Mg2Cd3S3Te2 (R3m), (11-20) surface, 6.4 Å film | r²SCAN | valence band maximum below the vacuum level: 5.8 eV